{"compound": "NaMnPO5", "space_group": "P-1", "method": "mBJ", "net spin moment [μB/atom]": 0.00}
{"compound": "Mg4La4Al3CdIn4", "space_group": "P-43m", "method": "DFT (PBEsol)", "compression modulus [GPa]": 53}
{"compound": "LaPtSbO6", "space_group": "P312", "system": "(10-10)-plane biaxial strain: -0.8%", "method": "HSE06 hybrid DFT", "calculated band gap [eV]": 4.22}
{"compound": "InIrLi2", "space_group": "I4/mmm", "method": "PET-OMat-S (machine-learned potential)", "compression modulus [GPa]": 70}
{"compound": "Ca3Cd2As4", "space_group": "C2/m", "method": "PET-OMat-S (machine-learned potential)", "GH [GPa]": 21.19, "modulus of elasticity (Hill average) [GPa]": 54.59, "Poisson's ratio (Voigt–Reuss–Hill average)": 0.288, "polycrystalline longitudinal sound velocity [km/s]": 3.844, "transverse wave speed cT in a polycrystalline solid [km/s]": 2.097, "Debye temperature ΘD from the average sound velocity [K]": 239.1}
{"compound": "Rb2AsGeH", "space_group": "P21/m", "method": "vdW-DF-cx", "calculated direct band gap [eV]": 0.312}
{"compound": "BaMgAu", "space_group": "P-62m", "system": "+3% [11-20] uniaxial strain, lateral dimensions fixed", "method": "DFT (PBEsol)", "strain energy Es [meV per atom]": 2.578, "uniaxial normal stress (compression negative) [GPa]": 0.961}
{"compound": "Sc3TaSn2", "space_group": "P-3m1", "method": "PET-OMAD-S (machine-learned potential)", "compression modulus [GPa]": 91}
{"compound": "Ca2PtAu", "space_group": "Amm2", "system": "+2.4% [100] uniaxial strain, lateral dimensions fixed", "method": "vdW-DF2", "D(E) averaged from about 0.2 eV below to about 0.2 eV above EF [states/eV per atom]": 0.391, "mean magnitude of the group velocity on the Fermi surface [10⁵ m/s]": 6.376, "strain energy Es [meV per atom]": 3.269, "uniaxial normal stress (compression negative) [GPa]": 1.731}
{"compound": "CrMoO6", "space_group": "P4/mmm", "method": "DFT (PBEsol)", "D(E) averaged from about 0.2 eV below to about 0.2 eV above EF [states/eV per atom]": 0.487}
{"compound": "MnTiSb2", "space_group": "P-3m1", "system": "spins parallel", "method": "DFT-LDA", "mean atomic volume [Å3/atom]": 19.5}
{"compound": "IrCo6Ni5", "space_group": "Cmmm", "method": "r2SCAN meta-GGA", "net spin moment [μB/atom]": 1.31}
{"compound": "Co3Ga2Zn2", "space_group": "R-3m", "method": "DFT (PBEsol)", "mean atomic volume [Å3/atom]": 12.6}
{"compound": "Ta3NbW2C3", "space_group": "P3m1", "method": "r2SCAN meta-GGA", "second-order elastic constant C33 [GPa]": 524.2, "second-order elastic constant C44 [GPa]": 137.1, "Poisson's ratio (Voigt–Reuss–Hill average)": 0.268, "polycrystalline longitudinal sound velocity [km/s]": 5.837, "transverse wave speed cT in a polycrystalline solid [km/s]": 3.285, "Debye temperature ΘD from the average sound velocity [K]": 458.6}
{"compound": "MgPd5Al4", "space_group": "P4/mmm", "system": "(100)-plane biaxial strain: -2%", "method": "SCAN", "D(E) averaged from about 0.2 eV below to about 0.2 eV above EF [states/eV per atom]": 0.329}
{"compound": "C3H3BrN2O3", "space_group": "P21/m", "system": "at 6 GPa", "method": "HSE06+D3", "unit-cell parameter a [Å]": 6.167, "unit-cell parameter b [Å]": 5.658, "lattice constant c [Å]": 6.767, "mass density [g/cc]": 2.846, "average nearest-neighbour interatomic distance [Å]": 1.265, "minimum first-shell coordination distance d_min of Br [Å]": 1.819}
{"compound": "ZrMo3Se2Te6", "space_group": "P3m1", "method": "HSE06 hybrid DFT", "remark": "doubtful: it includes the strain energy of another functional's geometry", "formation enthalpy [eV atom⁻¹]": -0.55}
{"compound": "Ba4Sn3O10", "space_group": "I4/mmm", "method": "HSE06 hybrid DFT", "calculated direct band gap [eV]": 3.388}
{"compound": "TiMnIrRu", "space_group": "P42/mmc", "method": "HSE03", "remark": "doubtful: it includes the strain energy of another functional's geometry", "relative energy vs. F-43m ordering [meV per atom]": -8.835}
{"compound": "HfCrIr6", "space_group": "P4/mmm", "method": "PBEsol+DMFT", "largest paramagnetic-state d-shell local moment at long times [μB]": 0.571, "maximum equal-time d-shell moment [μB]": 2.122, "quasiparticle mass enhancement factor m*/mb": 1.203}
{"compound": "Na2Li2TiS2O2", "space_group": "C2/m", "method": "MACE-MPA-0 (machine-learned potential)", "formation enthalpy [eV atom⁻¹]": -1.67}
{"compound": "BaSrCa2Bi2O", "space_group": "I4mm", "method": "HSE06 hybrid DFT", "calculated direct band gap [eV]": 1.207, "mh* (harmonic average over directions) [m0]": 0.230}
{"compound": "TiZr3SSe7", "space_group": "P3m1", "method": "vdW-DF3-opt2", "remark": "doubtful: the gap is so narrow that the bands may be crossed or inverted", "calculated band gap [eV]": 0.02}
{"compound": "cinnabar (HgS)", "system": "under an applied pressure of 1 GPa", "method": "rev-vdW-DF2", "calculated direct band gap [eV]": 1.058, "experiment": "HgS (red, P3121) at ambient pressure: band gap = 2.07 eV"}